Rb3VF8 (P6_3mc, no. 186)
functional: PBE+U
largest spin moment on one atom: 0.000 μB

Li2VNbO6 (Fm-3m, no. 225)
functional: revTPSS
calculated band gap: 0.61 eV

ZrMoS4 (P2/m, no. 10)
functional: LDA
remark: doubtful: it includes the strain energy of another functional's geometry
formation energy: -1.12 eV/atom

Ga4Te2SeS (Cm, no. 8)
functional: SCAN
remark: doubtful: it includes the strain energy of another functional's geometry
formation energy: -0.50 eV/atom

Sc2O3 (R3m, no. 160), at 4 GPa
functional: GGA-PBEsol
enthalpy relative to the R-3c structure: 121.2 meV/atom

SiO2 (Pna2_1, no. 33), +1.5% biaxial strain parallel to (001)
functional: SCAN
mean electron effective mass: 0.55 m_e
experiment: SiO2 (amorphous): electron mass = 0.5 m_e (film, tunnelling effective mass, thermally grown thin oxide, Fowler-Nordheim tunnelling)

Li4GeO4 (P-1), +1% biaxial strain in the (001) plane
functional: rigid-ion Morse (force field)
energy relative to the unstrained cell: 0.753 meV/atom
mean in-plane stress, positive in tension: 1.201 GPa

Ir6MoSi6 (P6/mmm, no. 191)
functional: GGA-PBE
volume: 14.8 Å³/atom